Calculated properties

1. Pd₂AsTe in P2₁/c: PBEsol formation energy per atom -0.4 eV/atom
2. Cu₂GaAlO₄ in P3̄m1, Mg-on-Cu substitution (MgCu), Mg doping level: 12.5%: PBEsol (remark: doubtful: the moment doesn't fit the electron count, so bands are partly filled on this k-mesh) M_tot per cell 0.683 μ_B, maximum local spin moment 0.055 μ_B
3. Ti2GaN in R3m, (11-20) surface, 8.9 Å film: HSE06 calculated energy gap 0.0 eV
4. Co5Pd in P-3m1, (10-10) surface, 13.1 Å film: PET-OMat-S (machine-learned potential) surface formation energy 2.0 J m⁻²